Compound, Space group, Theory, Result
ScPdAgIn, #216, r2SCAN, unscreened plasma energy of free electrons 4.94 eV; lowest plasmon 11.65 eV; plasmonic quality −ε1/ε2 at 633 nm 0.60; sunlight absorbed by an opaque piece 42 %; daylight through a 10 nm film 50 %; mean interband ε2 from 800 to 2500 nm 29
Sc4TcTl3, #123, r2SCAN, unscreened plasma energy of free electrons 3.88 eV; least unscreened plasma energy over polarisations 2.78 eV; lowest plasmon 11.78 eV; sunlight absorbed by an opaque piece 45 %; daylight through a 10 nm film 19 %; width of hyperbolic range 0.00 eV
RhPd2Pt, #123, r2SCAN, unscreened plasma energy of free electrons 6.77 eV; least unscreened plasma energy over polarisations 6.08 eV; plasmonic quality −ε1/ε2 at 633 nm 0.93; sunlight absorbed by an opaque piece 22 %; daylight through a 10 nm film 17 %; width of hyperbolic range 0.00 eV
MgAgAu2, Pmmn, r2SCAN, unscreened plasma energy of free electrons 7.64 eV; least unscreened plasma energy over polarisations 7.20 eV; plasmonic quality −ε1/ε2 at 633 nm 2.7; sunlight absorbed by an opaque piece 16 %; daylight through a 10 nm film 37 %; width of hyperbolic range 0.00 eV
Ca2Ir, #12, r2SCAN, unscreened plasma energy of free electrons 2.64 eV; least unscreened plasma energy over polarisations 1.97 eV; lowest plasmon 9.63 eV; sunlight absorbed by an opaque piece 51 %; daylight through a 10 nm film 37 %; width of hyperbolic range 0.00 eV
BaCa5Zn6, #65, r2SCAN, unscreened plasma energy of free electrons 4.19 eV; least unscreened plasma energy over polarisations 3.75 eV; lowest plasmon 9.30 eV; plasmonic quality −ε1/ε2 at 633 nm 0.47; sunlight absorbed by an opaque piece 31 %; daylight through a 10 nm film 37 %
Nb6GaSn, Amm2, r2SCAN, unscreened plasma energy of free electrons 2.95 eV; least unscreened plasma energy over polarisations 2.33 eV; lowest plasmon 19.89 eV; plasmonic quality −ε1/ε2 at 633 nm 0.00; sunlight absorbed by an opaque piece 40 %; daylight through a 10 nm film 19 %
V5Ru4Rh, P4/mmm, r2SCAN, unscreened plasma energy of free electrons 4.90 eV; least unscreened plasma energy over polarisations 4.27 eV; lowest plasmon 10.80 eV; sunlight absorbed by an opaque piece 36 %; daylight through a 10 nm film 15 %; width of hyperbolic range 0.00 eV
NiGe4, #139, r2SCAN, unscreened plasma energy of free electrons 7.35 eV; least unscreened plasma energy over polarisations 6.76 eV; lowest plasmon 17.34 eV; plasmonic quality −ε1/ε2 at 633 nm 0.33; sunlight absorbed by an opaque piece 27 %; daylight through a 10 nm film 15 %
Ag2Zn8Al, #12, r2SCAN, unscreened plasma energy of free electrons 8.00 eV; least unscreened plasma energy over polarisations 6.66 eV; lowest plasmon 11.37 eV; plasmonic quality −ε1/ε2 at 633 nm 2.0; sunlight absorbed by an opaque piece 15 %; daylight through a 10 nm film 18 %
BaMgNiGa2, #123, r2SCAN, unscreened plasma energy of free electrons 2.87 eV; least unscreened plasma energy over polarisations 2.64 eV; lowest plasmon 11.44 eV; sunlight absorbed by an opaque piece 46 %; daylight through a 10 nm film 18 %; width of hyperbolic range 0.00 eV
AlB2-type CaGa2, -, r2SCAN, unscreened plasma energy of free electrons 4.50 eV; least unscreened plasma energy over polarisations 4.34 eV; lowest plasmon 13.06 eV; sunlight absorbed by an opaque piece 50 %; daylight through a 10 nm film 29 %; width of hyperbolic range 0.00 eV